Within DFT (r2SCAN), beta-V<sub>3</sub>S is found to have a mean Bader charge (V) of 0.57 e and a mean Bader charge (S) of -1.70 e.

ZnNiHfO4 (Imma) was studied in r2SCAN+U, where its mean Bader charge (Zn) equals 1.34 e, its mean Bader charge (Ni) equals 1.30 e, its mean Bader charge (Hf) equals 2.68 e and its mean Bader charge (O) equals -1.33 e.

Hf<sub>2</sub>VPd (#123) was studied in DFT (r2SCAN), where its mean Bader charge (Hf) equals 0.96 e, its mean Bader charge (V) equals -0.33 e and its mean Bader charge (Pd) equals -1.59 e.

CaPt<sub>2</sub>Sn<sub>2</sub> (#11) was studied in DFT (r2SCAN), where its mean Bader charge (Ca) equals 1.48 e, its mean Bader charge (Pt) equals -1.30 e and its mean Bader charge (Sn) equals 0.56 e.